Simulation summary

AlCoIrV (110) surface in F-43m, #216, 6.2 Å slab
functional: SevenNet-0 (machine-learned potential)
specific surface energy: 1.9 J/m^2

Zn2Be2MgS5 (11-20) surface in R3m, #160, 3.7 Å slab
functional: r2SCAN meta-GGA
ionization energy: 6.7 eV

Zn4Cu7Ni in P-1, #2
functional: HSE06 hybrid DFT
mean density of states in a window of roughly ±0.4 eV centred on EF: 0.243 states/eV per atom

IrTiSr (100) surface in P4/nmm, #129, 10.7 Å slab
functional: PET-OMAD-S (machine-learned potential)
specific surface energy: 1.1 J/m^2

Mg4BC in P3m1, #156
functional: r2SCAN meta-GGA
mean density of states in a window of roughly ±0.4 eV centred on EF: 0.267 states/eV per atom
modulus of rigidity (Hill average): 47.57 GPa
VRH Young's modulus: 118.6 GPa
Poisson's ratio (Hill): 0.246
polycrystalline longitudinal sound velocity: 7.908 km s⁻¹
polycrystalline shear wave velocity: 4.589 km s⁻¹

Cu5Ta (110) surface in P4/mmm, #123, 5.7 Å slab
functional: r2SCAN meta-GGA
calculated energy gap: 0.0 eV

lanthanum lutetium oxide in P-6m2, #187
functional: HSE06 hybrid DFT
average volume per atom: 20 Å³/atom

Ru3Co3Ge2Si4 in Amm2
functional: HSE06 hybrid DFT
mean density of states in a window of roughly ±0.4 eV centred on EF: 0.217 states/eV per atom
near-EF spin polarization: 33.22 %
maximum atom-resolved spin moment: 1.394 μ_B

VHgO3 in P-1, #2, isolated sheet, 1 monolayer
functional: HSE06+D3(BJ)
CBM effective mass: 1.18 mₑ

Au5Sc (10-10) surface in P-62m, #189, 4.3 Å slab
functional: r2SCAN meta-GGA
work function Φ: 4.9 eV

Cu2La2O5 in Pbam, #55, substitutional As on the Cu site (AsCu), site fraction 1/8
functional: MACE-MPA-0 (machine-learned potential)
substitution energy E_sub: -0.7 eV

Ga6Se5S in P3m1, #156, substitutional Hg on the Ga site (HgGa) (site 4 of 6), site fraction 1/24
functional: r2SCAN meta-GGA
remark: doubtful
net magnetic moment of the simulation cell (spin only): 0.001 μ_B
maximum atom-resolved spin moment: 0.000 μ_B